Simulation summary

tetragonal Cu2CdGeSe4 by DFT-PBE (remark: doubtful: it includes the strain energy of another functional's geometry) => enthalpy of formation -0.3 eV/atom
Ba2Zr2N3F3 (space group P4mm), -1% biaxial strain parallel to (001) by DFT-PBE => lattice strain Δd/d0 of the (001) planes 1.168 %
hafnium zirconium nitride (HfZrN2) (space group C2/m) by DFT-r2SCAN => enthalpy of formation -2.0 eV/atom
CsCl-type TlBr by DFT-HSE06 => calculated band gap 2.7 eV; vs lab value: band gap = 2.8 eV
copper vanadium sulfide (CuVS2) (space group P-3m1) by MACE-MPA-0 (machine-learned potential) (remark: not the ground state) => volume 14 Å³ per atom
HfZr3O8 (space group I-42m) by HSEsol => calculated band gap 5.7 eV
IrCu3 intermetallic (space group R-3m) by DFT-r2SCAN => density of electronic states g(E) within roughly 0.2 eV on either side of the Fermi level 0.574 states/eV per atom, mean Fermi speed 4.759 10⁵ m/s
Ag5NiSn2 (space group Pm) by DFT-PBEsol => enthalpy of formation 0.0 eV/atom
Fe3Li intermetallic (space group Pm-3m) by PET-OMat-S (machine-learned potential) => enthalpy of formation 0.2 eV/atom
BaCoSO (space group Cmcm), +2.25% uniaxial strain along [010], other dimensions held by DFT-PBEsol => magnetization M 0.7 μB/atom
calcium fluoride (CaF2) (space group P42/mnm), +3.6% biaxial strain parallel to (001) by DFT (LDA) => lowest optical-branch frequency at the BZ center (negative for an imaginary mode) 76.30 cm-1, mean high-frequency relative permittivity 2.137, long-wavelength refractive index n∞ averaged over polarisation directions 1.462, birefringence n∥ − n⊥ relative to the optic axis 0.031; vs lab value: CaF2 (Fm-3m): size of the birefringence = 0.0025 (evaporated film, from columnar microstructure, optic axis normal to film); unstrained CaF2 (Fm-3m): electronic permittivity = 2.04, refractive index = 1.434 (average index)
lithium tantalum oxide (LiTaO3) (space group R-3c) by HSE06@PBE => calculated band gap 5.2 eV; vs lab value: LiTaO3 (R3c): band gap = 4.6 eV